Simulation summary

Q: What does N12 give for a Mg dopant on a Zn site (Mg_Zn) (site 3 of 3) in Sr5Zn6 [C2/m] (1/18 substitution) (remark: doubtful: it includes the strain energy of another functional's geometry)?
A: The ΔE_sub is 0.39 eV.

Q: What does r²SCAN give for Ti substituting for Y in YZrN2 [P4/mmm] (1 in 8)?
A: The ΔE_sub is 0.49 eV.

Q: What does MACE-MPA-0 (machine-learned potential) give for an In dopant on a Mo site (In_Mo) in MoNTa [P4/nmm] (1/8 substitution)?
A: The ΔE_sub is 1.96 eV.

Q: What does GGA-PBEsol give for Sb substituting for Ti in A15 Ti3Ir [Pm-3n] (1 in 24)?
A: The ΔE_sub is -0.21 eV.